Simulation summary

r2SCAN+rVV10 run on RbLiSbCl6 (P312) finished: closest Sb–Cl contact distance = 2.52 Å, closest Li–Cl contact distance = 2.55 Å, closest Rb–Cl contact distance = 3.24 Å
r2SCAN+rVV10 run on RbAgInBr6 (C2) finished: effective electron mass in the b direction = 5.3 m₀, electron effective mass along a direction 11° from [101] = 6.8 m₀, electron effective mass along a direction 11° from [10−1] = 26 m₀